First-principles data

- the reaction N(CH3)2* → CH3NCH2* + H* on Si-terminated CoSi2(111): rev-vdW-DF2 d(C–H) at the transition state for the bond being cleaved 1.73 Å, imaginary frequency of the transition state (magnitude, rigid slab) 601 cm⁻¹, Q_ads^TS (Bader, net) -0.75 e, ZPE(TS) − ZPE(reactant state) -0.19 eV